Computed values

[GGA-PBEsol] Ta₃Nb₄ (I4/mmm), biaxially strained by -1.6% in the (001) plane: lowest optical phonon frequency at Γ (imaginary shown as negative) = 41.19 cm-1
[MACE-MPA-0 (machine-learned potential)] CuAg₂In (I4/mmm): lowest optical phonon frequency at Γ (imaginary shown as negative) = 77.00 cm-1
[GGA-PBEsol] Sr2RuN2 (I4/mmm): lowest optical phonon frequency at Γ (imaginary shown as negative) = 106.6 cm-1
[GGA-PBEsol] Rb6Au2IBr3 (C2), on the lattice of Cs6Au2IBr3: lowest optical phonon frequency at Γ (imaginary shown as negative) = 28.38 cm-1, orientationally averaged electronic relative permittivity ε_r,∞ = 2.782, direction-averaged n(0) = 1.668